Crystal & Space group & Theory & Density of states within about 0.2 eV of the Fermi level [states/eV per atom] & Spin polarisation near the Fermi level [%] & Largest spin moment on one atom [μB] \\
\hline
Mn$_{2}$W$_{5}$ & C2/m & LDA & 1.014 & 43.22 & 1.230 \\